DFT (PBEsol) run on LaTaO4 (lanthanum orthotantalate) (Cmc2_1, no. 36), Br_O defect (site 3 of 4), 1 in every 16 substituted finished: lattice constant a = 3.962 Å, lattice constant b = 14.95 Å, lattice constant c = 5.818 Å, mean distance from the doped site to its nearest neighbour = 2.524 Å, change in volume per atom = 6.438 %
r²SCAN+rVV10 run on intermetallic HfCo4Al3 (P4/mmm, no. 123), Zr_Hf defect, 1 in every 4 substituted finished: density of states within about 0.4 eV of the Fermi level = 0.404 states/eV per atom, spin polarisation near the Fermi level = 44.82 %, net spin moment of the cell = 5.912 μB, largest spin moment on one atom = 0.560 μB
HSE06 hybrid DFT run on Cd3Zn3Se5Te (Cm, no. 8) finished: calculated widest gap near the Fermi level = 1.669 eV, calculated gap between filled and empty levels = 1.669 eV
rev-vdW-DF2 run on AuAl (P-31m), Cd substituting for Al, 1 in 18 finished: density of states within about 0.4 eV of the Fermi level = 0.226 states/eV per atom
r2SCAN meta-GGA run on barium iron selenide (BaFe2Se4) (I4/m, no. 87), (101)-oriented surface, 4.3 Å slab (remark: not the ground state; doubtful) finished: work function = 4.49 eV
HSE06 hybrid DFT run on Ca5As4P4 (C2/m, no. 12) finished: calculated smallest direct gap = 1.753 eV, hole mass (harmonic mean over directions) = 0.597 m_e
BEEF-vdW run on silver copper tin selenide (Ag2CuSnSe4) (I-42m, no. 121) (remark: doubtful: it includes the strain energy of another functional's geometry) finished: energy of formation = -0.19 eV per atom
HSE06 hybrid DFT run on V4Pt5Pd (P4/mmm), Ir substituting for Pt (site 3 of 3), 20% Ir finished: density of states within about 0.4 eV of the Fermi level = 0.527 states/eV per atom
r2SCAN meta-GGA run on ordered ScSBr0.5I0.5, V_I⁰ defect in a sheet, periodic cell with 36 atoms (remark: doubtful) finished: work function = 4.40 eV
r²SCAN+SOC run on intermetallic Ta3Ru4Al (P4/mmm, no. 123), Zn_Al defect, 1 in every 4 substituted (remark: doubtful: it includes the strain energy of another functional's geometry) finished: substitution energy = 1.07 eV
DFT (PBEsol) run on Au3SbBi2, thin (100)-oriented layer, ~14 Å thick ({11-20} of the parent hexagonal lattice) finished: work function = 4.25 eV
r2SCAN meta-GGA run on Y2RuCo, (110) film, about 7 Å thick, with Fe for the outermost Co finished: work function = 3.75 eV
rev-vdW-DF2 run on HfSn2S2TeSe3 (Cm, no. 8) finished: energy of formation = -0.68 eV per atom
DFT (PBEsol) run on manganese iron arsenide (MnFeAs) (F-43m, no. 216), (110)-oriented surface, 9.6 Å slab (remark: doubtful) finished: density of states within about 0.2 eV of the Fermi level = 0.833 states/eV per atom, spin polarisation near the Fermi level = 57.22 %, largest spin moment on one atom = 2.949 μB
MACE-MPA-0 (machine-learned potential) run on intermetallic Fe8CoNi (P3m1, no. 156) finished: shear modulus (Hill average) = 46.82 GPa, Young's modulus (Hill average) = 112.5 GPa, elastic constant C11 = 160.9 GPa, elastic constant C12 = 73.64 GPa, elastic constant C13 = -13.05 GPa, elastic constant C33 = 161.5 GPa
DFT-LDA run on D019 MoCo3 (P6_3/mmc, no. 194), Al_Mo defect, 25% Al doping finished: density of states within about 0.4 eV of the Fermi level = 1.209 states/eV per atom, net spin moment of the cell = 0.000 μB, largest spin moment on one atom = 0.000 μB
r2SCAN meta-GGA run on cobalt titanium silicide (CoTi2Si2) (P4/mbm, no. 127) finished: volume = 13.6 Å³ per atom
HSE06 hybrid DFT run on strontium palladium fluoride (SrPdF6) (R-3, no. 148), V_Pd⁰ defect, vs. pure elements, 32 atoms/cell finished: defect formation energy = 11.16 eV
r²SCAN+SOC run on intermetallic PdCu2 (I4/mmm, no. 139), V_Cu⁰ defect, Pd-rich environment, 27 atoms per supercell finished: defect formation energy = 0.93 eV
r²SCAN0 run on ordered Hf0.25Zr0.75SeH2 (R3m, no. 160) (remark: doubtful: it includes the strain energy of another functional's geometry) finished: energy of mixing from HfSeH2 and ZrSeH2 in the R3m structure = -0.353 meV/atom
HSE06 hybrid DFT run on barium indium tin hydride (BaInSnH) (P3m1, no. 156) finished: calculated band gap = 0.88 eV
HSE06 hybrid DFT run on intermetallic Mg2Pt3Pd8 (P-1, no. 2), V_Mg⁰ defect, periodic cell with 26 atoms finished: density of states within about 0.4 eV of the Fermi level = 0.849 states/eV per atom
DFT-LDA run on Ba3SiO5 (tribarium silicate) (I4/mcm, no. 140), B_Si defect, 1 in every 8 substituted finished: net spin moment of the cell = 1 μB, largest spin moment on one atom = 0.092 μB
SevenNet-l3i5 (machine-learned potential) run on ordered CdS0.25Se0.25Te0.5 (Amm2, no. 38) finished: energy of formation = -0.53 eV per atom
RS-DDH run on In2GaBP4 (Pm, no. 6) finished: calculated widest gap near the Fermi level = 0.805 eV, calculated gap between filled and empty levels = 0.805 eV
HSE06 hybrid DFT run on hafnium telluride (Hf2Te), thin (100)-oriented layer, with a thickness of about 8 Å finished: calculated band gap = 0.00 eV
HSE06 hybrid DFT run on ZrO2 (zirconium oxide) (C2/m, no. 12), V_Zr⁰ defect (site 2 of 2), periodic cell with 36 atoms finished: mean outward shift of the defect site's first shell of neighbours = 0.182 Å, largest shift of a host atom = 0.281 Å
r2SCAN meta-GGA run on stannite Cu2HgGeTe4 (I-42m) finished: energy of formation = -0.15 eV per atom
HSE06 hybrid DFT run on tin bismuth telluride (Sn4BiTe5) (R-3m, no. 166), V_Te⁰ defect (site 1 of 3), vs. pure elements, 30 atoms/cell (remark: doubtful: it includes the strain energy of another functional's geometry) finished: defect formation energy = 1.13 eV
DFT (PBEsol) run on picotpaulite (Fe2TlS3), V_S⁰ defect (4-fold site), periodic cell with 24 atoms (remark: doubtful) finished: density of states within about 0.4 eV of the Fermi level = 0.536 states/eV per atom, spin polarisation near the Fermi level = -0.37 %, largest spin moment on one atom = 1.839 μB
HSE06 hybrid DFT run on BaCaMnTe3 (Cmcm), Bi substituting for Te (6-fold site), 1 in 18 (remark: not the ground state) finished: calculated widest gap near the Fermi level = 1.160 eV, net spin moment of the cell = 29 μB, largest spin moment on one atom = 4.437 μB
OFR2 run on indium lead oxide (In7PbO12) (P1, no. 1), middle dopant–dopant configuration (remark: doubtful: it includes the strain energy of another functional's geometry) finished: interaction energy of the pair (negative for attraction) = -0.223 eV